Within HSE06@PBE, Lu$_4$PO$_4$Cl in C2/m is found to have a calculated minimum direct band gap of 1.341 eV.